| Formula | Case | Functional | Remark | Result |
|---|---|---|---|---|
| 4H-SiC | nitrogen-on-carbon substitution, 4H phase, 1×10²⁰ cm⁻³ defects on C h sites, charge state +1, without free-carrier scattering | PBEsol (partly with r²SCAN force constants) + T-matrix and Boltzmann transport | the same calculation in r2SCAN missed its lab check on dopants that give free carriers | average phonon-defect relaxation rate 1/τ at 2 THz, mass mismatch only 0.00041 ns⁻¹; average phonon-defect relaxation rate 1/τ at 3 THz, mass mismatch only 0.0021 ns⁻¹; average phonon-defect relaxation rate 1/τ at 4 THz, mass mismatch only 0.0068 ns⁻¹; average phonon-defect relaxation rate 1/τ at 6 THz, mass mismatch only 0.039 ns⁻¹; average phonon-defect relaxation rate 1/τ at 8 THz, mass mismatch only 0.22 ns⁻¹; average phonon-defect relaxation rate 1/τ at 12 THz, mass mismatch only 0.19 ns⁻¹ |
| zinc blende AlAs | carbon-on-aluminum substitution, charge 0, 1 unpaired e⁻, defect conc. 1E20/cm³ | HSE06 (partly with r²SCAN force constants) + T-matrix and Boltzmann transport | the same calculation in r2SCAN missed its lab check; leaves out scattering by the defect's spin or reorientation; the change in the bonds probably reaches beyond the atoms calculated; from a small supercell, whose images affect the defect strongly | average phonon-defect relaxation rate 1/τ at 0.5 THz, mass mismatch only 0.00062 ns⁻¹; average phonon-defect relaxation rate 1/τ at 1 THz, mass mismatch only 0.011 ns⁻¹; average phonon-defect relaxation rate 1/τ at 1.5 THz, mass mismatch only 0.064 ns⁻¹; average phonon-defect relaxation rate 1/τ at 2 THz, mass mismatch only 0.27 ns⁻¹; average phonon-defect relaxation rate 1/τ at 3 THz, mass mismatch only 2.8 ns⁻¹; average phonon-defect relaxation rate 1/τ at 4 THz, mass mismatch only 3.9 ns⁻¹ |